Calculated properties

Task: estimate the HSE06 hybrid DFT result for a sheet of TiSeS.
Answer: calculated band gap 1.1 eV

Task: estimate the PBE0@PBE result for a (10-10)-oriented surface of AlInO3 [P6_3/mmc] (d_slab = 5.6 Å).
Answer: calculated band gap 3.9 eV